First-principles data

At the r2SCAN level, the (31-1) surface of Mg2Ru3O8 [C2/m] (remark: may be polar) shows a surface energy per unit area of 1.2 J/m².
At the PBEsol level, the (11$\bar{2}$1) face of hexagonal CrSi$_{2}$ (spin-paired calculation) shows a surface energy per unit area of 2.3 J/m².
According to r2SCAN, the (103) face of tetragonal BeMgTe$_{2}$ [I$\bar{4}$2d, no. 122] has a surface energy per unit area of 0.5 J/m².
According to r2SCAN+rVV10, the (001) face of monoclinic Ag$_{2}$S$_{3}$Si [P2$_{1}$/c, no. 14] has a surface energy per unit area of 0.4 J/m².
According to r2SCAN, the (331) face of cubic GeSr$_{2}$ [Fm$\bar{3}$m, no. 225] has a surface energy per unit area of 0.6 J/m².
According to r2SCAN, the (10$\bar{1}$0) face of hexagonal Co$_{6}$Ge$_{6}$Sc [P6/mmm, no. 191] has a surface energy per unit area of 1.6 J/m².
According to r2SCAN+rVV10, the (210) surface of cubic perovskite BaNbO3 [Pm-3m] has a surface energy per unit area of 1.7 J/m².
According to r2SCAN+rVV10, the (110) face of monoclinic Ag$_{2}$MgS$_{4}$Si [Pc, no. 7] (remark: perhaps lowered by a distortion) has a surface energy per unit area of 0.5 J/m².
At the r2SCAN+rVV10 level, the (150) surface of MgNiIn4 [Cmcm] (no spin) shows a surface energy per unit area of 0.8 J/m².
At the r2SCAN level, the (111) face of tetragonal AlCu$_{2}$Si$_{2}$ [P4/nmm, no. 129] shows a surface energy per unit area of 0.7 J/m².
According to r2SCAN+rVV10, the (331) face of half-Heusler NbRuSb [F$\bar{4}$3m, no. 216] (remark: may be polar) has a surface energy per unit area of 2.4 J/m².
At the r2SCAN level, the (20$\bar{1}$) face of monoclinic Ba$_{3}$N$_{2}$Sn$_{2}$ [P2$_{1}$/m, no. 11] shows a surface energy per unit area of 0.5 J/m².
According to r2SCAN, the (0001) face of hexagonal Hg$_{2}$La [P6/mmm, no. 191] has a surface energy per unit area of 0.8 J/m².
At the r2SCAN level, the (100) surface of Ca3HgO4 [Pmmn] shows a surface energy per unit area of 0.6 J/m².
At the r2SCAN level, the (014) face of orthorhombic Hg$_{3}$Li$_{4}$Mg [Immm, no. 71] shows a surface energy per unit area of 0.7 J/m².
At the r2SCAN+rVV10 level, the (100) surface of Ca4Ti3O10 [Pbca] shows a surface energy per unit area of 1.2 J/m².